Simulation summary

crystal, symmetry, system, method, remark, result
YMn₂GeSi, -, "(100)-cut slab, ~8 Å thick, outermost Mn replaced by Re", PBEsol, -, D(E) averaged from about 0.2 eV below to about 0.2 eV above EF 0.834 states/eV per atom
NiAuSn₄, No. 14, "(001) slab, d_slab = 9.9 Å", r2SCAN+rVV10, -, D(E) averaged from about 0.2 eV below to about 0.2 eV above EF 0.474 states/eV per atom
Lu₂Cu₂In, No. 127, "(101) slab, d_slab = 9.8 Å", r2SCAN+SOC, doubtful, D(E) averaged from about 0.2 eV below to about 0.2 eV above EF 0.650 states/eV per atom
Ca4La2As3O2, I4/mmm, "(101) surface, 4.4 Å film", PBEsol, -, D(E) averaged from about 0.2 eV below to about 0.2 eV above EF 0.731 states/eV per atom
TiCrMnAl, No. 216, "(110) slab, d_slab = 8.4 Å", r²SCAN, doubtful, D(E) averaged from about 0.2 eV below to about 0.2 eV above EF 0.664 states/eV per atom; spin polarization near the Fermi level -41.04 %; largest atomic spin magnetic moment 3.638 μB
V₃Ag₂, No. 139, "(110) slab, d_slab = 4.2 Å", r2SCAN+SOC, -, D(E) averaged from about 0.2 eV below to about 0.2 eV above EF 1.010 states/eV per atom
CrRh₂, No. 63, "(010) slab, d_slab = 13.7 Å", LDA, -, D(E) averaged from about 0.2 eV below to about 0.2 eV above EF 1.370 states/eV per atom
La₂CuAl₆Si₄, No. 166, "(10-11) slab, d_slab = 7.2 Å", WC, -, D(E) averaged from about 0.2 eV below to about 0.2 eV above EF 0.360 states/eV per atom
CaNiGa₂, No. 63, "(110) slab, d_slab = 11.2 Å", HSE06, -, D(E) averaged from about 0.2 eV below to about 0.2 eV above EF 0.401 states/eV per atom
Rh₄Ni, No. 87, -, PBEsol, -, D(E) averaged from about 0.2 eV below to about 0.2 eV above EF 1.479 states/eV per atom; GH 147.8 GPa; E_Hill 377.6 GPa; single-crystal elastic constant C11 449.0 GPa; single-crystal elastic constant C12 186.5 GPa; single-crystal elastic constant C13 213.8 GPa
Co₄AgAl₅, No. 123, -, SG4, -, D(E) averaged from about 0.2 eV below to about 0.2 eV above EF 0.494 states/eV per atom
La₂Rh₂In, No. 127, -, optB88-vdW, doubtful, D(E) averaged from about 0.2 eV below to about 0.2 eV above EF 0.580 states/eV per atom
FeNi₂, -, "(001)-cut slab, ~9 Å thick, outermost Fe replaced by Mn", r²SCAN, -, D(E) averaged from about 0.2 eV below to about 0.2 eV above EF 0.721 states/eV per atom; spin polarization near the Fermi level -60.20 %; largest atomic spin magnetic moment 4.068 μB
Sn2HgBi2, P-1, "(001) surface, 23.0 Å film", HSE06, doubtful, D(E) averaged from about 0.2 eV below to about 0.2 eV above EF 0.442 states/eV per atom
SrAg2GeSi, I4mm, "(100) surface, 4.4 Å film", vdW-DF2, -, D(E) averaged from about 0.2 eV below to about 0.2 eV above EF 0.618 states/eV per atom
FeRh₂Al₈, -, "(001)-cut slab, ~11 Å thick, indexed on the ordered crystal's axes, outermost Al replaced by In", HISS, -, D(E) averaged from about 0.2 eV below to about 0.2 eV above EF 0.178 states/eV per atom
ScPtSn, -, "(110)-cut slab, ~9 Å thick, outermost Pt replaced by Pd", rMS-RPBEl, -, D(E) averaged from about 0.2 eV below to about 0.2 eV above EF 0.720 states/eV per atom
HfAuAg, P4/mmm, "(110) surface, 5.0 Å film", r²SCAN, -, D(E) averaged from about 0.2 eV below to about 0.2 eV above EF 0.517 states/eV per atom
MgLaPdAg, No. 160, "(11-20) slab, d_slab = 7.0 Å", r2SCAN+rVV10, -, D(E) averaged from about 0.2 eV below to about 0.2 eV above EF 0.469 states/eV per atom
Fe₃AlGe, No. 166, "(10-11) slab, d_slab = 16.8 Å", PBEsol, -, D(E) averaged from about 0.2 eV below to about 0.2 eV above EF 0.603 states/eV per atom; spin polarization near the Fermi level -28.06 %; largest atomic spin magnetic moment 2.079 μB
AlB2-type BaGa₂, -, "(11-20) slab, d_slab = 17.5 Å", r²SCAN, -, D(E) averaged from about 0.2 eV below to about 0.2 eV above EF 0.739 states/eV per atom
Pd8Ga2Ge, Immm, "(001) surface, 11.4 Å film", HSEsol, -, D(E) averaged from about 0.2 eV below to about 0.2 eV above EF 0.296 states/eV per atom
Ir, No. 194, "(0001) slab, d_slab = 6.6 Å", HSE06, -, D(E) averaged from about 0.2 eV below to about 0.2 eV above EF 1.062 states/eV per atom
RhO₂, No. 205, "(110) slab, d_slab = 5.1 Å", r²SCAN, -, D(E) averaged from about 0.2 eV below to about 0.2 eV above EF 0.385 states/eV per atom
Ni₂As, No. 225, -, r2SCAN+rVV10, -, D(E) averaged from about 0.2 eV below to about 0.2 eV above EF 0.845 states/eV per atom; mean Fermi velocity ⟨vF⟩ 4.459 10⁵ m/s
YGe, No. 62, "(100) slab, d_slab = 15.8 Å", HSEsol, -, D(E) averaged from about 0.2 eV below to about 0.2 eV above EF 0.496 states/eV per atom
LaTi₂Ga₄, -, "(100)-cut slab, ~14 Å thick, indexed on the ordered crystal's axes, outermost Ga replaced by In", r²SCAN, -, D(E) averaged from about 0.2 eV below to about 0.2 eV above EF 1.015 states/eV per atom
SrCo₂Ga₅, No. 71, "(100) slab, d_slab = 5.9 Å", r²SCAN, -, D(E) averaged from about 0.2 eV below to about 0.2 eV above EF 0.530 states/eV per atom
NbPt₂, No. 71, "(100) slab, d_slab = 4.2 Å", HSE06, -, D(E) averaged from about 0.2 eV below to about 0.2 eV above EF 0.850 states/eV per atom
Ca₂Sn₂AsP, No. 99, -, r²SCAN, -, D(E) averaged from about 0.2 eV below to about 0.2 eV above EF 0.227 states/eV per atom
RhNi₃, No. 139, "(100) slab, d_slab = 3.5 Å", PBEsol, -, D(E) averaged from about 0.2 eV below to about 0.2 eV above EF 1.720 states/eV per atom; spin polarization near the Fermi level -60.71 %; largest atomic spin magnetic moment 0.887 μB
Hf₂Ni₄ZnAl, No. 164, "(10-10) slab, d_slab = 10.5 Å", PBEsol, -, D(E) averaged from about 0.2 eV below to about 0.2 eV above EF 0.578 states/eV per atom